{"compound": "amorphous InGaZnO_x (In/Ga/Zn molar ratio 1/1/2)", "system": "O atom (bonded to 2 In and 2 Zn; 3.05 Å from the defect) at an O vacancy (charge 0; the missing O was bonded to 1 Ga and 3 Zn; nearest metals Ga at 1.4 Å, Zn at 1.7 Å, Zn at 2.0 Å, Zn at 2.2 Å and In at 2.9 Å)", "method": "r2SCAN", "remark": "not checked against measurements; a learned potential made the glass; with the core hole its sign may differ", "ΔEB(O 1s, initial state) with respect to the pristine-film O average [eV]": 0.24, "initial-state oxygen 1s core-electron binding energy minus that of the same atom without the defect [eV]": 0.11}
{"compound": "H:Ge(001)-2×1", "system": "band of the antisymmetric stretch of H bonded to two Ge (one mode per cell) at the reacting site after the step H* + H* → H2(g) (with both atoms from the first of two neighbouring top atoms that aren't dimerised (GeH-H and GeH-H); each site atom also has an outer H), 2.6 nm² per periodic cell", "method": "r2SCAN+rVV10", "remark": "not checked against measurements; this method's intensities are noisy on Si and Ge, and weak ones by twofold or more; the product may have lower forms", "surface-normal component of the infrared intensity per cell [km/mol]": 0.0}
{"compound": "amorphous InGaZnO4 cooled from the melt at 270 K/ps", "system": "Zn atom (bonded to 4 O; 3.27 Å from the defect) at an O vacancy (charge +2; the missing O was bonded to 1 Ga and 2 Zn; nearest metals Ga at 2.0 Å, Ga at 3.0 Å, Zn at 3.0 Å, Zn at 3.0 Å and Ga at 3.1 Å)", "method": "r2SCAN", "remark": "such values missed their lab check; a learned potential made the glass; includes a lasting rearrangement of the glass", "⁶⁷Zn quadrupolar coupling constant C_Q [MHz]": 24.3, "quadrupolar asymmetry": 0.87}
{"compound": "CH3OH* → CH2OH* + H* on Mo(110) precovered with 10.7 F/nm²", "system": "slab cell with a surface area of 1.12 nm²", "method": "harmonic transition-state theory on optB88-vdW//rev-vdW-DF2", "remark": "the same calculation in rev-vdW-DF2 missed its lab check on clean surfaces' barriers; the layer has a lower arrangement that the search missed; the barrier may be too high, as the path starts above the reactants' lowest state; counts from the reactant's rearranged layer; the top may be too high, as its layer is in a higher form than the reactant's; any barrier to entering the layer is left out", "log10 of the reactive uptake coefficient at 300 °C, excluding site blocking by the layer": -5.3}
{"compound": "Ni substituting for Si at the Σ11 (113)[1-10] symmetric tilt grain boundary in fluorite CoSi2", "system": "one solute atom per 0.94 nm²", "method": "RPBE", "remark": "not checked against measurements", "ΔE_seg for the lowest-energy segregation site, bulk CoSi2 substitutional reference (negative = attractive) [eV]": -1.26}
{"compound": "regular In-O bond near the a-HfO2/a-InGaZn4O7 interface", "system": "0.7 Å into the amorphous InGaZn4O7 from interface 2, total charge 0, reaction: among the atoms of In-O + H2O, a step that breaks Zn-O, O-Hf, Hf-O, Hf-O and O-H and forms In-O, Zn-O, Hf-O and O-H", "method": "r2SCAN", "remark": "one path at one site in one model; not checked against measurements", "initial-state energy on the reaction path, measured from the bare neutral site and isolated H2O [eV]": -0.43, "final-state energy on the reaction path, measured from the unreacted neutral site and isolated H2O [eV]": -0.41}
{"compound": "hydroxylated monoclinic HfO2(-111), with 2.3 terminal OH and 2.3 bridging OH per nm²", "system": "Ta atom (bonded to 5 N, and to O of the surface) of intact adsorbed Ta(NMe2)5, coverage 0.76 per nm²", "method": "r2SCAN ΔSCF on r2SCAN+rVV10 geometries", "remark": "not checked against measurements; at best metastable, as a reacted form is lower; less sure for a transition metal in a compound", "core-level Ta 4f7/2 binding-energy shift (relative to Ta bonded to 5 N in gaseous Ta(NMe2)5) [eV]": -0.20, "initial-state part of the Ta 4f7/2 shift (relative to Ta bonded to 5 N in gaseous Ta(NMe2)5) [eV]": 0.75, "final-state (screening) part of the Ta 4f7/2 shift (relative to Ta bonded to 5 N in gaseous Ta(NMe2)5) [eV]": -0.95}
{"compound": "wurtzite gallium nitride", "space_group": "P6_3mc", "system": "Be atom occupying a Ga lattice site, most stable configuration of each charge state", "method": "DD-r2SCAN", "remark": "not checked against measurements", "lowest eigenvalue of the elastic dipole tensor in charge state 0 (positive for lattice expansion) [eV]": -5.6, "intermediate eigenvalue of the elastic dipole tensor in charge state 0 (positive for lattice expansion) [eV]": -5.6, "P1 in the 0 charge state (elastic dipole principal values ordered P1 ≥ P2 ≥ P3, positive for dilatation of the crystal) [eV]": -1.2}
{"compound": "Ga2O3 in the amorphous state", "system": "O atom (bonded to 3 Ga; 3.57 Å from the defect) at interstitial H (charge -1; as a hydroxyl; nearest metals Ga at 2.4 Å, Ga at 2.5 Å, Ga at 2.5 Å, Ga at 2.6 Å and Ga at 2.7 Å)", "method": "r2SCAN", "remark": "such values missed their lab check; a learned potential made the glass; metals trap two of the electrons, and in HSE06 such forms are almost never as stable as charge +1; includes a lasting rearrangement of the glass", "oxygen-17 quadrupolar coupling C_Q [MHz]": 5.02, "quadrupolar asymmetry": 0.59}
{"compound": "amorphous InGaZnO_x (In/Ga/Zn molar ratio 2/1/1)", "system": "Zn atom (bonded to 3 O; to 4 O without the defect; 2.43 Å from the defect) at an O vacancy (charge 0; the missing O was bonded to 2 In and 2 Zn; nearest metals Zn at 1.6 Å, In at 1.9 Å, In at 2.2 Å, Zn at 2.4 Å and In at 3.5 Å)", "method": "r2SCAN", "remark": "such values missed their lab check; a learned potential made the glass", "⁶⁷Zn quadrupolar coupling constant C_Q [MHz]": 56.5, "quadrupolar asymmetry": 0.14}
{"compound": "diamond cubic silicon", "system": "Sn-Ga pair (Sn_Si–Ga_Si), charge 0, spin 1/2, about C3v symmetry, nucleus: Si with 4 Si at 2.35 to 2.36 Å, 7.74 Å from the atom with the most spin, mean of 3 alike", "method": "r2SCAN on HSE06 geometries", "remark": "probably depends on the cell's size", "∫(ρ↑ − ρ↓) dV over the atom's Voronoi cell [electrons]": 0.011}
{"compound": "third activated complex formed as the HF2⁻ ion breaks the Si–N bond of Si(NH2)2(OH)-NHSiH3 (a cluster mimicking silicon nitride) in aqueous solution", "system": "3 further explicit waters, etchant at 1 mol/L, associative path; at this point: H transfer", "method": "ωB97M-V/SMD//B3LYP-D4", "Wiberg bond order between the central Si and the leaving N": 0.41, "charge of the central Si in Knizia's intrinsic atomic orbital scheme [e]": 1.82, "partial charge on the leaving nitrogen from intrinsic atomic orbital analysis [e]": -0.96}
{"compound": "Ru(0001) (clean surface)", "system": "methoxo(methyl)bis(methylcyclopentadienyl)hafnium adsorbed on a full inhibitor layer of butanethiol (bound by BuSH → C4H9S* + ½ H2; 5.7 per nm²), in-plane cell area 1.57 nm²", "method": "r2SCAN+rVV10", "closest approach of the molecule's Hf to any inhibitor H atom [Å]": 3.23, "vertical position of the precursor's Hf atom relative to the topmost non-hydrogen atom of the unperturbed layer, positive above [Å]": 3.5, "q_Bader of the adsorbed molecule [e]": 0.01}
{"compound": "ruthenium aluminide (RuAl)", "space_group": "Pm-3m", "system": "random substitution of ruthenium by chlorine, c = 2.8/100 per lattice site, or 6% relative to Ru sites only", "method": "PBEsol", "typical dNN(Cl–Cl) [Å]": 5.51, "typical separation of Cl from its nearest Ru neighbour [Å]": 2.55, "typical separation of Cl from its nearest Al neighbour [Å]": 2.39, "typical dNN(Ru–Ru) [Å]": 2.94, "typical separation of Ru from its nearest Al neighbour [Å]": 2.52, "typical dNN(Al–Al) [Å]": 2.87}
{"compound": "gas-phase reaction As(OtBu)3 + NH3 → As(NH2)(OtBu)2 + tBuOH", "method": "ωB97M(2)//PBE0-D3(BJ)", "remark": "not checked against measurements", "reaction enthalpy ΔHr at T = 298 K [kJ/mol]": 28.9}
{"compound": "near-interface Ga dangling bond backed by three As, HfO2 on GaAs(110)", "system": "0.9 Å into GaAs from interface 2, bottom GaAs (110) face / HfO2", "method": "r2SCAN", "remark": "one site in one model; shallow levels aren't counted", "energetically favoured charge state with EF at the top of the GaAs valence band [e]": 1, "stable charge state at the CBM of GaAs [e]": 0.00}
{"compound": "Ge–O bond rupture in GeH3-OH on reaction with HCl in aqueous medium", "system": "3 extra explicit H2O, [preassociated etchant] = 1 M, associative mechanism", "method": "PBE0-D3(BJ)/SMD//B3LYP-D4", "remark": "this method missed its lab check", "ΔG of the reactant complex vs. separated reactants (25 °C) [kJ/mol]": 6.8, "ΔG_TS1 vs. isolated reactants (Ge–Cl bond making plus 2 H transfers, T = 25 °C) [kJ/mol]": 25.8, "Gibbs free energy of the intermediate (adduct) relative to the separated reactants at 25 °C [kJ/mol]": 0.0, "ΔG(separated reactants → product complex) at 25 °C [kJ/mol]": -1.7}
{"compound": "second intermediate in the aqueous cleavage of the Si-Si bond of Si(SiH3)2(OH)-SiH3 (a cluster model of silicon) by water", "system": "6 further explicit waters, in pure water, associative path; at this point: with the bond broken and a new group on the center", "method": "B3LYP-D4/C-PCM", "Si(central)–Si(leaving) bond length [Å]": 4.206}
{"compound": "gas-phase reaction SiH3OC(CF3)(CHC(CF3)(O)) → SiHOC(CF3)(CHC(CF3)(O)) + H2", "method": "transition-state theory on PBE0-D3(BJ)//ωB97M-V with Lindemann falloff", "remark": "the same calculation in ωB97M-V missed its lab check on main-group rates", "log10 of the rate coefficient in s⁻¹ at 300 °C with N2 as bath gas at 100 Pa": -9.1}
{"compound": "TaN(001)/a-SiO2/TaN(001) (+4.0 O/nm²)", "system": "Si atom (bonded to 4 O at 1.59 to 1.67 Å; 5.4 Å into the amorphous SiO2 from the electrode's outer plane) in a stack", "method": "LAK ΔSCF on r2SCAN geometries", "remark": "atoms' shifts narrowly missed their lab check; one small model of the interface; the shift's zero is unsure by a few tenths of an eV; the frozen core made Si's shifts 12% too large in test molecules", "silicon 2p binding energy minus its average over the amorphous SiO2 region 3 to 5.5 Å away from the metal [eV]": -0.24}
{"compound": "SiHCl2(ads) → SiCl2(ads) + H(ads) on the Cu(111) surface", "method": "harmonic transition-state theory on optB88-vdW//rev-vdW-DF2", "remark": "the same calculation in rev-vdW-DF2 missed its lab check on barriers", "log10(kf/s⁻¹) at 200 °C": 11.0, "log10(kf/s⁻¹) at 300 °C": 11.5, "log10(kf/s⁻¹) at 400 °C": 11.8, "lg(k_rev/s⁻¹) at 300 °C, site-normalised, unit coverages": 10.9}
{"compound": "wz-AlN:Zn,Ti with 16.7% Zn and 16.7% Ti as percentages of all cation sites", "system": "single-domain, fully relaxed Al32Zn8Ti8N48 supercell, one special quasi-random structure", "method": "r2SCAN+rVV10", "remark": "not checked against measurements", "elastic constant C11 [GPa]": 341, "elastic constant C12 [GPa]": 144, "elastic constant C13 [GPa]": 122, "elastic constant C33 [GPa]": 297, "elastic constant C44 [GPa]": 97}
{"compound": "β-silicon nitride", "system": "interstitial C atom, defect charge of +4", "method": "r2SCAN", "remark": "such values missed their lab check", "average initial-state N 1s core-level shift (CLS, binding-energy scale) from pristine bulk for 2 atoms in the shell 3.0 Å from the defect center, lower in value of the shell's 2 environments [eV]": 2.08, "initial-state ΔEB(N 1s) w.r.t. perfect crystal (avg. of 2 atoms at r = 3.0 Å from defect center, higher-valued of 2 site types at this r) [eV]": 2.26}
{"compound": "amorphous In-Zn oxide (In:Zn = 5:1)", "system": "Zn atom (bonded to 5 O at 2.02 to 2.07 Å), defect-free, quenched sample 1", "method": "HSE06 on r2SCAN geometries", "remark": "such values missed their lab check; a learned potential made the glass", "⁶⁷Zn quadrupolar coupling constant C_Q [MHz]": 17.7}